DFT-LDA predicts that an antiparallel bilayer of GaSe-type AlSe on ZrS2 in AbC CbbC stacking (stacking sequence read from the bottom up, capital letters denote anions, lattice-matched by strain) (remark: not checked against measurements) has an energy relative to AbC AccA stacking of 59.12 meV per unit cell, an interlayer distance between facing atomic planes of 3.523 angstrom and a potential step ΔV (upper minus lower vacuum) of 272.9 mV.

optB86b-vdW predicts that a bilayer of GaSe-type GaInS2 (S-In-Ga-S from the bottom) on ZrS2 in AbC BaaB stacking (stacking sequence read from the bottom up, capital letters denote anions, lattice-matched by strain) (remark: not checked against measurements) has an energy relative to AbC AccA stacking of 13.62 meV per unit cell, an interlayer distance between facing atomic planes of 3.041 angstrom, a potential step ΔV (upper minus lower vacuum) of 346.5 mV, a frequency of the shearing vibration between rigid layers of 13.5 cm^-1 and an ω_LBM (rigid layers) of 32.8 cm^-1.